{"compound": "HCOOH* dissociating to COOH* + H* on Ru(0001) at 1.3 chd/nm²", "system": "1.59 nm² cell, chd: 1,3-cyclohexadiene", "method": "rev-vdW-DF2", "remark": "the search may have missed a lower arrangement of the layer", "C-H distance in the transition state (breaking bond) [Å]": 1.38, "magnitude of the transition state's imaginary frequency (rigid slab) [cm-1]": 412, "net Bader charge on the adsorbate in the transition state [e]": -0.61, "zero-point correction to the forward barrier [eV]": -0.13}
{"compound": "breaking of the Si-N bond by NH2O⁻(aq) in SiN_x modeled as the cluster Si(NHSiH3)3-NH2", "system": "associative attack at 1 molar etchant, with 3 more water molecules included explicitly", "method": "PBE0-D3(BJ)/SMD//B3LYP-D4", "remark": "this method missed its lab check", "Gibbs energy of the third intermediate relative to the separated reactants (adduct, 25 °C) [kJ/mol]": 36.2, "Gibbs energy of the fourth transition state relative to the separated reactants (Si-N breaks, 25 °C) [kJ/mol]": 40.8, "Gibbs energy of the product complex relative to the separated reactants (25 °C) [kJ/mol]": -19.1}
{"compound": "AlInP2", "space_group": "No. 115", "system": "Er-for-In substitution", "method": "DD-RSH-CAM", "only stable charge [e]": 0.00}
{"compound": "gallium zinc oxide (amorphous, 1 Ga per 5 Zn)", "system": "O atom (bonded to 1 Ga and 2 Zn; 2.58 Å from the defect) at an O vacancy holding one H (charge -1; as H on metal; the missing O was bonded to 1 Ga and 3 Zn; nearest metals Ga at 1.6 Å, Zn at 1.7 Å, Zn at 2.1 Å, Zn at 2.2 Å and Zn at 3.0 Å)", "method": "DFT (r2SCAN)", "remark": "not checked against measurements; a learned potential made the glass; it may ionize in a larger cell; metals trap two of the electrons, and in HSE06 such forms are almost never as stable as charge +1; without the cell's charged background, about 0.2 eV higher per unit of positive charge; with the core hole its sign may differ", "initial-state O 1s binding-energy shift (relative to its element's mean in the defect-free film) [eV]": -0.41, "initial-state O 1s binding-energy shift (relative to the same atom without the defect) [eV]": -0.18}
{"compound": "SiH2Cl2* → SiHCl2* + H* on the Si-terminated Mo3Si(110) surface with 3.0 CO/nm² preadsorbed", "system": "A = 1.35 nm²", "method": "r2SCAN+rVV10//rev-vdW-DF2", "remark": "not checked against measurements; an adsorbed state may be short-lived; it may split as it lands", "reaction energy (each species adsorbed separately) [eV]": 0.19}
{"compound": "wurtzite GaN", "system": "N–Sc defect pair (N(i)–Sc(Ga)), charge +1, spin 1, about Cs symmetry, nucleus: N with 1 N at 1.26 Å, 1 Ga at 1.93 Å and 1 Sc at 2.12 Å, part of the defect and with the most spin", "method": "hybrid DFT (HSE06)", "isotropic ¹⁴N hyperfine coupling a [MHz]": 11.7, "axial ¹⁴N hyperfine coupling b (A∥ = a + 2b) [MHz]": -12.0, "quadrupole coupling eQVzz/h of ¹⁴N [MHz]": -0.83, "field-gradient asymmetry η": 0.47, "net spin on the atom (in its Voronoi cell) [electrons]": 0.859, "net s spin on the atom (in its PAW sphere) [electrons]": 0.018}
{"compound": "an extra O atom in amorphous Ti47N33O20", "system": "mean over cells", "method": "DFT (r2SCAN)", "remark": "not checked against measurements; a cell of the glass isn't fully settled; the settled glass's own saddles weren't calculated, which makes the barrier unsure; one hop may have a higher saddle; an unconverged hop may be higher; exchange with the host's own atoms wasn't searched, and may be easier; a learned potential made the glass", "zero-point correction to the activation energy of permeation (from triplet O2 gas) [eV]": 0.01}
{"compound": "Al(N(CH3)2)F adsorbed on Al-terminated D023-ZrAl3(110)", "method": "rev-vdW-DF2", "shortest bond from adsorbate Al to surface Zr [Å]": 2.77, "shortest bond from adsorbate Al to surface Al [Å]": 2.81, "shortest bond from adsorbate N to surface Al [Å]": 2.01, "Al-N bond length within the adsorbate [Å]": 1.96, "C-N bond length within the adsorbate [Å]": 1.48, "Al-F bond length within the adsorbate [Å]": 1.69}
{"compound": "ligand redistribution SnH(CH3)3(g) + BH3(g) → SnH2(CH3)2(g) + BH2CH3(g)", "method": "transition-state theory with Eckart tunneling on ωB97M-V//ωB97X-D3(BJ)", "remark": "not checked against measurements", "log10 of the rate constant in cm³ molecule⁻¹ s⁻¹ (100 °C, high-pressure limit)": -17.0, "log10 of the rate constant in cm³ molecule⁻¹ s⁻¹ (200 °C, high-pressure limit)": -16.2, "log10 of the rate constant in cm³ molecule⁻¹ s⁻¹ (300 °C, high-pressure limit)": -15.6, "log10 of the rate constant in cm³ molecule⁻¹ s⁻¹ (400 °C, high-pressure limit)": -15.2}
{"compound": "a-In–Ga–Zn–O with cation ratio In:Ga:Zn = 1:3:2", "system": "O atom (bonded to 2 Ga and 1 Zn; 3.37 Å from the defect) at interstitial H (charge +1; as a hydroxyl; nearest metals Zn at 2.3 Å, In at 2.6 Å, Ga at 2.8 Å, Zn at 2.9 Å and Ga at 2.9 Å)", "method": "LAK on r2SCAN geometries", "remark": "such values missed their lab check; a learned potential made the glass; includes a lasting rearrangement of the glass", "quadrupole coupling C_Q of ¹⁷O [MHz]": -5.07}
{"compound": "In-Y co-doped h-BN-like AlN (16.7% In, 16.7% Y of cation sites), constrained to be planar", "system": "zero stress, one Al32In8Y8N48 special quasirandom structure (SQS)", "method": "HSE06 on r2SCAN+rVV10 geometries", "remark": "not checked against measurements", "highest filled level relative to the wurtzite phase's (aligned at the anions) [eV]": 0.80, "lowest empty level relative to the wurtzite phase's (aligned at the anions) [eV]": 0.13}
{"compound": "the reaction HCHO* → CH2* + O* on Si/Ti-terminated Ti5Si3(0001)", "method": "harmonic transition-state theory on RPBE//rev-vdW-DF2", "remark": "the program warned about an electronic state; an adsorbed atom has sunk below the surface", "log10 of the backward rate constant in s⁻¹ (300 °C, per site at unit coverages)": -12.6}